Computed values

crystal, functional, interface spacing [angstrom]
TiAl(101) on a Sr2TiO4(001) (K2NiF4 structure) substrate, r2SCAN+rVV10, 2.36